Calculations on an O atom (in C8H21HfN2O; bonded to H and Hf; accepting an H bond from O) of the adsorbed product of the step O-Hf(NEt2)3* + H2O → O-Hf(NEt2)2(OH)* + HNEt2 (earlier: Hf(NEt2)4 binds at O-H and loses NEt2 as HNEt2) on (101) surface of α-cristobalite SiO2 with a single-silanol density of 4.9 nm⁻² (adsorbate coverage of 0.61 per nm²) with PBEsol ΔSCF on r2SCAN+rVV10 geometries (remark: its lab check passed, but had no case like this; the product may have lower forms) yield an O 1s core-electron binding energy (CEBE) from the adsorbate-free substrate's vacuum level on a scale anchored to one measured line of 537.07 eV and an O 1s CLS relative to the substrate component of -0.87 eV.

With r2SCAN+rVV10, we obtain for one N2 molecule in a-SiO2 (1 OH per 6 Si, Si36O75H6 supercell) (static geometry at the minimum-energy site of one simulation cell, centre 3.01 Å from the closest atom of the guest-free glass, closest contact N···O = 3.02 Å) (remark: the glass is a bond-switching model) a net AIM charge on the molecule of -0.01 e, a bond length r of the molecule of 1.112 Å, a Δr_max of the host atoms of 0.08 Å and a host strain energy of 0.01 eV.